Simulation summary

crystal & space group & theory & result \\
\hline
Pt1 Si1 V1 & Pnma & DFT (LDA) & enthalpy of formation -0.7 eV/atom \\
Fe3 Mn12 Na1 Ni1 O36 W6 & P1 & r²SCAN+U & noncollinear stabilization energy relative to the most stable collinear configuration 0.0 meV per magnetic atom; stabilisation energy of non-collinear magnetic order at fixed crystal structure 0.0 meV per magnetic atom; stabilisation energy of non-coplanar magnetic order with respect to the lowest-energy planar or collinear order 0.0 meV per magnetic atom; energy lowering from the trial's own spin structure to the most stable one found, whether collinear or non-collinear 0.0 meV per magnetic atom; net magnetisation per magnetic atom with non-collinear spins allowed 2.69 Bohr magnetons; magnetisation μ₀M with spins free to rotate 0.74 T \\